First-principles data

## Ge₂H₆Cl₅SeTa (Cmc2₁, #36)
HSE06+D3 results
computed smallest direct gap: 3.557 eV

## TiPtPb (F4̄3m, #216)
DD-RSH-CAM results
computed smallest direct gap: 1.825 eV

## In₂Ga₅P₃As₄ (R3m, #160), external pressure of 3 GPa
HSE06 results
computed smallest direct gap: 1.245 eV

## La₂Zr₂O₇ pyrochlore
HISS results
computed smallest direct gap: 6.484 eV

## Ba₂TiSnO₆ (Fm3̄m, #225)
AM05 results
computed smallest direct gap: 2.706 eV

## Ba2UPbO6 (Fm-3m)
DSH results
computed smallest direct gap: 3.274 eV

## Pb₅ZnSe₆ (C2/m, #12), +3% strain along the [001] axis, no transverse cell relaxation
evGW0@PBEsol results
computed smallest direct gap: 0.957 eV

## ordered Mg₀.₈Hg₀.₂Se (R3̄m, #166), in the Mg₄HgS₅ lattice
vdW-DF3-opt1 results
computed smallest direct gap: 0.889 eV

## C₄H₇N₃S₂ (P2₁/c, #14)
HSE06+D3 results
remark: doubtful: the cells may differ in a second way, such as a distortion that only some of them made, so their differences needn't come from the stated change
computed smallest direct gap: 2.654 eV
hole mass (harmonic mean over directions): 1.465 m_e

## GaAl₅As₆ (Pmm2, #25), external pressure of 0.5 GPa
GLLB-SC results
computed smallest direct gap: 2.444 eV

## SbInO₃ (Pnma, #62), under +3.6% shear between [010] and [001]
r²SCAN results
computed smallest direct gap: 2.345 eV

## C₅H₄N₂O₃Te₂ (P1̄, #2)
HSE06+D3(BJ) results
computed smallest direct gap: 2.759 eV

## La₄SnPbO₁₀ (P2/m, #10), +4.5% strain along the [010] axis, no transverse cell relaxation
TASK results
computed smallest direct gap: 1.905 eV

## Au₂WS₄ (I4̄2m, #121)
r2SCAN+rVV10 results
computed smallest direct gap: 1.363 eV

## rutile SnO2 (P42/mnm), +1.5% shear strain between [110] and [001]
HSE06 results
remark: doubtful: two programs disagree under PBEsol
computed smallest direct gap: 2.900 eV
experiment: unstrained SnO2 (rutile, P42/mnm): band gap = 3.5 eV

## Na₂MnSiSe₄ (P4̄, #81)
evGW0@r2SCAN results
computed smallest direct gap: 3.347 eV

## CuGaAs₂Se₆ (P3̄1c, #163)
r2SCANh results
computed smallest direct gap: 0.626 eV

## MgGa₂O₄ (Cmce, #64)
DD-RSH-CAM results
computed smallest direct gap: 5.503 eV

## ordered SrAgP₀.₅Sb₀.₅ (P6̄m2, #187), external pressure of 0.5 GPa
HSE06 results
remark: doubtful
computed smallest direct gap: 0.317 eV

## C₅H₆N₂O₅ (P1̄, #2)
HSE06+D3 results
computed smallest direct gap: 3.838 eV
hole mass (harmonic mean over directions): 2.144 m_e

## SrB₂PbO₆ (R3̄, #148), under biaxial strain of -1.5% in the (0001) plane
HSE06 results
computed smallest direct gap: 4.535 eV
energy relative to the unstrained cell: 3.827 meV/atom
mean in-plane stress, positive in tension: -3.127 GPa

## InCuTiCl₆ (P312, #149)
r2SCAN0 results
computed smallest direct gap: 2.405 eV

## ordered Ba₀.₂₅Ca₀.₇₅GeO₃ (Pm, #6)
PBEsol+D3 results
computed smallest direct gap: 1.383 eV

## CClP (I4mm, #107), external pressure of 1.5 GPa
HSE06+D3 results
computed smallest direct gap: 4.011 eV
hole mass (harmonic mean over directions): 1.010 m_e
elastic constant C11: 9.95 GPa
elastic constant C12: 14.41 GPa
elastic constant C13: 6.36 GPa
elastic constant C33: 28.35 GPa